Relaxed structures from a DFT study of SiH2N(CH3)2 adsorbed on Si-terminated C54-TiSi2(111) precovered with 8.8 Si per nm²

They can include metastable forms and reference structures, such as a clean host or a free molecule. Learned potentials proposed many of the starting structures, and made any amorphous part.

A slab (C2H8NSi61Ti24), relaxed in rev-vdW-DF2 with the first 30 atoms held:
96
Lattice="11.8869 0 0 -3.2621 11.4608 0 0 0 25" pbc="T T F"
Si 0.07 2.651 6
Si 6.014 2.651 6
Si 2.945 6.471 6
Si 8.889 6.471 6
Si -0.123 10.292 6
Si 5.82 10.292 6
Si 3.042 1.896 6.934
Si 8.986 1.896 6.934
Si -0.026 5.716 6.934
Si 5.917 5.716 6.934
Si 2.849 9.536 6.934
Si 8.792 9.536 6.934
Ti 5.072 0.384 7.256
Ti 11.016 0.384 7.256
Ti 2.004 4.204 7.256
Ti 7.947 4.204 7.256
Ti -1.065 8.024 7.256
Ti 4.879 8.024 7.256
Ti -0.968 3.448 8.19
Ti 4.975 3.448 8.19
Ti 1.907 7.269 8.19
Ti 7.85 7.269 8.19
Ti -1.162 11.089 8.19
Ti 4.782 11.089 8.19
Si 1.062 1.936 8.512
Si 7.005 1.936 8.512
Si 3.937 5.757 8.512
Si 9.88 5.757 8.512
Si 0.868 9.577 8.512
Si 6.812 9.577 8.512
Si 4.014 1.183 9.423
Si 9.962 1.185 9.425
Si 0.95 5.011 9.443
Si 6.885 5.004 9.418
Si -2.123 8.825 9.427
Si 3.824 8.828 9.425
Si 2.911 3.44 9.71
Si 8.851 3.443 9.692
Si -0.154 7.273 9.696
Si 5.785 7.254 9.691
Si 2.718 11.082 9.701
Si 8.661 11.079 9.697
Si -0.049 2.644 10.678
Si 5.895 2.644 10.678
Si 2.866 6.472 10.736
Si 8.78 6.477 10.652
Si -0.233 10.296 10.683
Si 5.715 10.302 10.673
Ti 2.024 1.158 10.99
Ti 7.958 1.153 10.972
Ti -1.033 4.972 11.047
Ti 4.916 4.969 11.003
Ti 1.842 8.802 11.005
Ti 7.769 8.797 10.989
Ti 4.927 0.39 11.933
Ti 10.872 0.383 11.921
Ti 7.783 4.196 11.913
Ti -1.212 8.038 11.928
Ti 4.774 8.067 11.909
Ti 1.848 4.2 11.957
Si 0.821 6.58 12.131
Si 9.834 2.716 12.156
Si 3.923 2.753 12.191
Si 6.805 6.571 12.181
Si -2.22 10.387 12.176
Si 3.731 10.402 12.174
Si 9.659 5.782 13.067
Si 0.955 1.848 13.203
Si 6.918 1.859 13.189
Si 0.751 9.542 13.187
Si 6.724 9.559 13.189
Si 4.329 6 13.349
Si 8.815 0.417 13.543
Si -0.282 4.143 13.48
Si 5.759 4.135 13.517
Si 2.878 0.422 13.563
Si 8.61 8.072 13.576
Si 2.723 8.163 13.556
Si 2.1 5.811 14.022
Si 10.742 1.886 14.341
Si 4.84 1.929 14.376
Si 7.688 5.758 14.384
Si -1.34 9.603 14.351
Si 4.644 9.625 14.37
Si -0.306 5.35 15.514
H -0.733 6.78 15.604
H 1.867 3.432 15.675
N 1.55 5.539 15.841
C 2.139 4.259 16.347
H 3.236 4.345 16.373
H 1.48 7.597 16.375
H -0.803 4.6 16.709
C 1.897 6.659 16.761
H 2.992 6.753 16.83
H 1.752 4.054 17.356
H 1.485 6.451 17.76

A slab (C2H8NSi61Ti24), relaxed in rev-vdW-DF2 with the first 30 atoms held:
96
Lattice="11.8869 0 0 -3.2621 11.4608 0 0 0 25" pbc="T T F"
Si 0.07 2.651 6
Si 6.014 2.651 6
Si 2.945 6.471 6
Si 8.889 6.471 6
Si -0.123 10.292 6
Si 5.82 10.292 6
Si 3.042 1.896 6.934
Si 8.986 1.896 6.934
Si -0.026 5.716 6.934
Si 5.917 5.716 6.934
Si 2.849 9.536 6.934
Si 8.792 9.536 6.934
Ti 5.072 0.384 7.256
Ti 11.016 0.384 7.256
Ti 2.004 4.204 7.256
Ti 7.947 4.204 7.256
Ti -1.065 8.024 7.256
Ti 4.879 8.024 7.256
Ti -0.968 3.448 8.19
Ti 4.975 3.448 8.19
Ti 1.907 7.269 8.19
Ti 7.85 7.269 8.19
Ti -1.162 11.089 8.19
Ti 4.782 11.089 8.19
Si 1.062 1.936 8.512
Si 7.005 1.936 8.512
Si 3.937 5.757 8.512
Si 9.88 5.757 8.512
Si 0.868 9.577 8.512
Si 6.812 9.577 8.512
Si 4.018 1.181 9.432
Si 9.962 1.183 9.426
Si 0.946 5.005 9.428
Si 6.889 5.007 9.428
Si -2.122 8.823 9.425
Si 3.824 8.822 9.426
Si 2.909 3.444 9.694
Si 8.858 3.439 9.701
Si -0.154 7.262 9.698
Si 5.789 7.262 9.703
Si 2.724 11.08 9.703
Si 8.661 11.081 9.699
Si -0.042 2.654 10.684
Si 5.911 2.654 10.707
Si 2.838 6.477 10.683
Si 8.778 6.476 10.679
Si -0.232 10.288 10.681
Si 5.71 10.292 10.687
Ti 2.015 1.147 10.982
Ti 7.969 1.152 10.985
Ti -1.046 4.98 10.991
Ti 4.902 4.978 11.005
Ti 1.833 8.803 10.986
Ti 7.772 8.799 10.987
Ti 4.929 0.385 11.948
Ti 10.881 0.389 11.936
Ti 1.852 4.217 11.928
Ti 7.819 4.217 11.925
Ti -1.208 8.019 11.924
Ti 4.74 8.026 11.934
Si 3.87 2.75 12.124
Si 9.866 2.743 12.182
Si 0.853 6.572 12.17
Si 6.803 6.572 12.176
Si -2.215 10.369 12.161
Si 3.732 10.384 12.185
Si 0.979 1.922 13.197
Si 7.021 1.959 13.211
Si 3.822 5.714 13.195
Si 9.776 5.722 13.196
Si 0.767 9.524 13.194
Si 6.713 9.525 13.2
Si 2.827 0.385 13.51
Si 8.82 0.398 13.564
Si -0.207 4.249 13.57
Si 5.765 4.279 13.559
Si 2.679 8.067 13.56
Si 8.623 8.067 13.561
Si 4.858 1.936 14.2
Si 10.763 1.959 14.349
Si 1.725 5.799 14.341
Si -1.326 9.588 14.342
Si 7.686 5.791 14.352
Si 4.622 9.597 14.359
H 1.781 3.344 16.251
H 1.45 0.809 16.524
Si 4.697 1.779 16.577
H 5.18 0.413 16.934
H 5.571 2.867 17.109
C 2.451 3.266 17.131
H 3.192 4.076 17.065
N 3.108 1.97 17.201
C 2.183 0.856 17.353
H -0.535 11.363 17.381
H 1.837 3.433 18.034
H 1.62 0.963 18.297

A slab (C2H8NSi61Ti24), relaxed in rev-vdW-DF2 with the first 30 atoms held:
96
Lattice="11.8869 0 0 -3.2621 11.4608 0 0 0 25" pbc="T T F"
Si 0.07 2.651 6
Si 6.014 2.651 6
Si 2.945 6.471 6
Si 8.889 6.471 6
Si -0.123 10.292 6
Si 5.82 10.292 6
Si 3.042 1.896 6.934
Si 8.986 1.896 6.934
Si -0.026 5.716 6.934
Si 5.917 5.716 6.934
Si 2.849 9.536 6.934
Si 8.792 9.536 6.934
Ti 5.072 0.384 7.256
Ti 11.016 0.384 7.256
Ti 2.004 4.204 7.256
Ti 7.947 4.204 7.256
Ti -1.065 8.024 7.256
Ti 4.879 8.024 7.256
Ti -0.968 3.448 8.19
Ti 4.975 3.448 8.19
Ti 1.907 7.269 8.19
Ti 7.85 7.269 8.19
Ti -1.162 11.089 8.19
Ti 4.782 11.089 8.19
Si 1.062 1.936 8.512
Si 7.005 1.936 8.512
Si 3.937 5.757 8.512
Si 9.88 5.757 8.512
Si 0.868 9.577 8.512
Si 6.812 9.577 8.512
Si 4.011 1.187 9.425
Si 9.959 1.187 9.42
Si 0.952 5.001 9.427
Si 6.889 5.002 9.425
Si -2.121 8.826 9.425
Si 3.823 8.826 9.424
Si 2.908 3.447 9.724
Si 8.852 3.437 9.693
Si -0.159 7.263 9.689
Si 5.789 7.25 9.689
Si 2.715 11.082 9.697
Si 8.662 11.08 9.697
Si -0.028 2.66 10.701
Si 5.903 2.651 10.687
Si 2.853 6.471 10.73
Si 8.784 6.472 10.673
Si -0.236 10.293 10.679
Si 5.715 10.294 10.666
Ti 2.022 1.158 10.991
Ti 7.965 1.153 10.974
Ti -1.056 4.964 10.951
Ti 4.901 4.968 10.992
Ti 1.826 8.793 10.984
Ti 7.775 8.79 10.986
Ti 4.927 0.394 11.933
Ti 10.865 0.371 11.922
Ti 7.836 4.213 11.934
Ti -1.215 8.015 11.931
Ti 4.778 8.057 11.904
Ti 1.816 4.196 12.014
Si 9.87 2.733 12.14
Si 0.793 6.546 12.105
Si 3.724 10.39 12.146
Si 3.917 2.756 12.185
Si 6.806 6.559 12.172
Si -2.217 10.376 12.174
Si 0.952 1.839 13.19
Si 6.919 1.893 13.188
Si 0.741 9.539 13.166
Si 6.737 9.525 13.202
Si 9.885 5.632 13.266
Si 4.193 5.934 13.29
Si 8.767 0.374 13.524
Si 5.772 4.179 13.544
Si 2.725 8.178 13.512
Si 2.869 0.405 13.564
Si 8.617 8.018 13.566
Si -0.236 4.061 13.905
Si 1.985 5.883 14.082
Si 10.705 1.786 14.263
Si 7.728 5.74 14.318
Si -1.343 9.591 14.345
Si 4.828 1.948 14.357
Si 4.64 9.61 14.353
H 2.049 3.348 15.897
N 0.128 4.263 16.023
Si 0.861 5.936 16.086
H -0.278 6.9 16.1
H 0.715 2.248 16.352
H 10.007 4.841 16.398
C 1.123 3.26 16.487
H 10.369 3.12 16.723
C -1.13 4.146 16.802
H 1.625 6.017 17.369
H 1.357 3.42 17.553
H -0.942 4.381 17.863

A slab (C2H8NSi61Ti24), relaxed in rev-vdW-DF2 with the first 30 atoms held:
96
Lattice="11.8869 0 0 -3.2621 11.4608 0 0 0 25" pbc="T T F"
Si 0.07 2.651 6
Si 6.014 2.651 6
Si 2.945 6.471 6
Si 8.889 6.471 6
Si -0.123 10.292 6
Si 5.82 10.292 6
Si 3.042 1.896 6.934
Si 8.986 1.896 6.934
Si -0.026 5.716 6.934
Si 5.917 5.716 6.934
Si 2.849 9.536 6.934
Si 8.792 9.536 6.934
Ti 5.072 0.384 7.256
Ti 11.016 0.384 7.256
Ti 2.004 4.204 7.256
Ti 7.947 4.204 7.256
Ti -1.065 8.024 7.256
Ti 4.879 8.024 7.256
Ti -0.968 3.448 8.19
Ti 4.975 3.448 8.19
Ti 1.907 7.269 8.19
Ti 7.85 7.269 8.19
Ti -1.162 11.089 8.19
Ti 4.782 11.089 8.19
Si 1.062 1.936 8.512
Si 7.005 1.936 8.512
Si 3.937 5.757 8.512
Si 9.88 5.757 8.512
Si 0.868 9.577 8.512
Si 6.812 9.577 8.512
Si 4.017 1.181 9.432
Si 9.961 1.183 9.427
Si 0.947 5.005 9.428
Si 6.89 5.007 9.427
Si -2.121 8.824 9.426
Si 3.824 8.822 9.427
Si 2.909 3.444 9.692
Si 8.859 3.438 9.7
Si -0.154 7.262 9.7
Si 5.789 7.262 9.704
Si 2.724 11.08 9.705
Si 8.661 11.082 9.699
Si -0.042 2.653 10.684
Si 5.912 2.656 10.704
Si 2.836 6.476 10.684
Si 8.78 6.477 10.679
Si -0.232 10.289 10.68
Si 5.709 10.292 10.687
Ti 2.016 1.148 10.986
Ti 7.968 1.152 10.987
Ti -1.045 4.979 10.99
Ti 4.903 4.979 11.002
Ti 1.833 8.802 10.989
Ti 7.772 8.799 10.986
Ti 10.88 0.389 11.936
Ti 1.852 4.215 11.927
Ti 7.822 4.218 11.924
Ti -1.206 8.021 11.925
Ti 4.74 8.026 11.935
Ti 4.927 0.383 11.95
Si 3.874 2.753 12.118
Si 9.866 2.742 12.181
Si 0.853 6.569 12.177
Si 6.805 6.572 12.175
Si -2.215 10.369 12.158
Si 3.731 10.384 12.187
Si 0.974 1.92 13.198
Si 7.011 1.957 13.209
Si 3.822 5.712 13.191
Si 9.78 5.722 13.196
Si 0.768 9.527 13.196
Si 6.716 9.529 13.198
Si 2.828 0.392 13.526
Si 8.816 0.401 13.566
Si -0.206 4.247 13.571
Si 5.77 4.281 13.553
Si 2.675 8.061 13.564
Si 8.622 8.064 13.559
Si 4.841 1.938 14.195
Si 10.76 1.96 14.348
Si -1.329 9.588 14.333
Si 1.732 5.785 14.351
Si 7.69 5.792 14.352
Si 4.627 9.591 14.356
H 1.919 10.199 16.506
Si 4.777 2.054 16.573
H 3.699 3.022 16.927
H -0.535 10.836 16.925
H 6.137 2.535 16.959
H 3.17 11.331 17.089
C 2.164 10.938 17.296
N 4.452 0.559 17.351
C 3.1 0.115 17.66
H 2.407 0.967 17.671
H 2.195 10.403 18.261
H -0.183 11.1 18.657
